DFT results

With r2SCAN with semicore states, we obtain for an In atom (bonded to 5 O at 2.07 to 2.24 Å) in amorphous InZnO_x (In/Zn = 5/1) (defect-free, quenched sample 6) (remark: such values missed their lab check, which had only other elements; a learned potential made the glass) a ¹¹⁵In C_Q of 355 MHz.
Calculations on an In atom (bonded to 6 O; 3.87 Å from the defect) at an O vacancy holding one H (charge +1; as H on metal; the missing O was bonded to 1 In and 2 Ga; nearest metals Ga at 1.9 Å, Ga at 2.5 Å, In at 2.6 Å, In at 2.9 Å and Ga at 3.6 Å) in amorphous In-Ga oxide (In:Ga = 2:1) with r²SCAN (remark: such values missed their lab check, which had only other elements; a learned potential made the glass) yield a ¹¹⁵In C_Q of 145 MHz and a η$_{Q}$ of 0.70.
Calculations on an In atom (bonded to 6 O at 2.09 to 2.55 Å) in amorphous InZnO_x (In/Zn = 2/1) (defect-free, quenched sample 6) with LAK on r2SCAN geometries (remark: such values missed their lab check, which had only other elements; a learned potential made the glass; the sign means little, as η is near 1) yield a ¹¹⁵In C_Q of -243 MHz.